BaAu₂P₂ [P2₁/m] was studied in r2SCAN meta-GGA (remark: doubtful: this method may have relaxed the cell to another structure than the given one; without LO-TO splitting), where its ω_max(Γ) equals 273 1/cm.

Within PET-MAD-S 1.6 (machine-learned potential), Ba₂SrSc [P4mm] (remark: without LO-TO splitting) is found to have an ω_max(Γ) of 143 1/cm.

Within HSE06 hybrid DFT, ordered Cd₀.₇₅Zn₀.₂₅Se [Amm2] (+1.2% [010]/[100] shear strain) (remark: without LO-TO splitting) is found to have an ω_max(Γ) of 193 1/cm.

MgVI₄ [R3̄m] was studied in rVV10 (remark: without LO-TO splitting), where its ω_max(Γ) equals 268 1/cm.